{"compound": "amorphous InGaZnO₄ quenched at 3 K/ps", "system": "H atom (neighbours In at 2.02 Å (which has 5 O), Ga at 2.13 Å (5 O); nearest O at 2.24 and 2.34 Å) with the most spin in its sphere at interstitial H (charge 0; as H on metal; nearest metals In at 2.0 Å, Ga at 2.1 Å, Ga at 2.7 Å, Ga at 2.7 Å and In at 2.8 Å)", "method": "HSE06 on r2SCAN geometries", "remark": "a learned potential made the glass; the structure isn't a minimum in HSE06; this form is never the stable one in HSE06", "s-channel spin population in the atom's projector augmented-wave sphere [electrons]": 0.294}